With LAK on r2SCAN geometries, we obtain for an O atom (bonded to 4 Zn at 1.95 to 2.10 Å) in amorphous In-Ga-Zn oxide (In:Ga:Zn = 5:1:6) (defect-free, quenched sample 3) (remark: such values missed their lab check; a learned potential made the glass) a ¹⁷O quadrupolar coupling constant C_Q of 1.35 MHz. Calculations on a stack of GeO2 on Ge(001) (model 2) (interface 2) with r2SCAN meta-GGA (remark: one small model of the interface; the same calculation in HSE06 missed its lab check) yield a height of the Ge valence band maximum above that of amorphous GeO2 of 2.66 eV and a height of the amorphous GeO2 conduction band edge above that of Ge of 1.02 eV.